Calculated properties

DFT (PBEsol) run on otherwise H-passivated Si(001)-(2×1) surface, band of the umbrella of GeH3 bonded to Si (mixed with the umbrella of GeH3 bonded to Ge; one mode per cell) at the reacting site after the step Ge2H6(g) → GeH3* + GeH3* (at neighbouring atoms of two dimers in one row (bare Si and bare Ge)), cell area 2.4 nm² (remark: the product may have lower forms) finished: harmonic wavenumber = 743 cm-1
RPBE at r²SCAN's lattice run on α-quartz silicon(IV) oxide in P3_221, #154, Sn_Si-N_O, charge 0, C1 symmetry, local vibrational mode: the only one, mainly a stretch of Si-N, in a phonon gap (remark: its lab check passed, but had no case like this) finished: harmonic wavenumber = 905 cm-1